Computed values

Within GGA-PBEsol, CuNi3Ag2Sn2 (Pmm2) (remark: doubtful: it relaxed to a cell whose proportions differ from the given one's by over 8%) is found to have an electronic DOS in a window of about ±0.2 eV centered on the Fermi energy of 0.495 states/eV per atom. Within GGA-PBEsol, MnCoS (F-43m) (under 6 GPa pressure) is found to have an electronic DOS in a window of about ±0.2 eV centered on the Fermi energy of 0.581 states/eV per atom, an average Fermi velocity of 2.635 10⁵ m/s, a spin polarisation of the electronic states near the Fermi level of 99.93 % and a highest spin moment of any atom of 3.065 Bohr magnetons. Within GGA-PBE, tricopper arsenide (Pm-3m) is found to have an electronic DOS in a window of about ±0.2 eV centered on the Fermi energy of 0.296 states/eV per atom. ScMoGa2 (Pmm2) (+2% biaxial (001) strain at constant perpendicular cell length) was studied in GGA-PBE, where its electronic DOS in a window of about ±0.2 eV centered on the Fermi energy equals 0.741 states/eV per atom, its average Fermi velocity equals 2.965 10⁵ m/s, its strain energy equals 10.24 meV/atom and its ⟨σ_∥⟩ (tension positive) equals 4.865 GPa. NbRu (P4/mmm) (+2.4% axial strain along [110] at fixed cross-section) was studied in r2SCAN meta-GGA, where its electronic DOS in a window of about ±0.2 eV centered on the Fermi energy equals 1.094 states/eV per atom and its average Fermi velocity equals 4.775 10⁵ m/s. Within GGA-PBEsol, Re2AgGa (P4/mmm) is found to have an electronic DOS in a window of about ±0.2 eV centered on the Fermi energy of 0.843 states/eV per atom and an average Fermi velocity of 4.474 10⁵ m/s. 1T-TiSSe (P3m1) was studied in rev-vdW-DF2, where its electronic DOS in a window of about ±0.2 eV centered on the Fermi energy equals 0.233 states/eV per atom, its average Fermi velocity equals 3.504 10⁵ m/s, its arithmetic mean of the Voigt and Reuss shear moduli equals 27.06 GPa, its VRH Young's modulus equals 65.73 GPa, its c11 equals 121.1 GPa and its c12 equals 26.25 GPa. Within GGA-PBE, Au2Na (Fd-3m) is found to have an electronic DOS in a window of about ±0.2 eV centered on the Fermi energy of 0.245 states/eV per atom. Hf2Zr2C3N (R3m) (+2% axial strain in the [0001] direction) was studied in DFT-LDA, where its electronic DOS in a window of about ±0.2 eV centered on the Fermi energy equals 0.170 states/eV per atom, its strain energy equals 6.713 meV/atom and its axial stress under uniaxial loading (tensile positive) equals 8.838 GPa. Within r2SCAN meta-GGA, Ti4Ru5Ni (P4/mmm) is found to have an electronic DOS in a window of about ±0.2 eV centered on the Fermi energy of 0.475 states/eV per atom, a spin polarisation of the electronic states near the Fermi level of -16.06 % and a highest spin moment of any atom of 1.014 Bohr magnetons. tungsten dioxide (I4_1/amd) was studied in r2SCAN meta-GGA, where its electronic DOS in a window of about ±0.2 eV centered on the Fermi energy equals 0.280 states/eV per atom. hexagonal close-packed silver was studied in DFT-LDA, where its electronic DOS in a window of about ±0.2 eV centered on the Fermi energy equals 0.286 states/eV per atom and its average Fermi velocity equals 12.91 10⁵ m/s.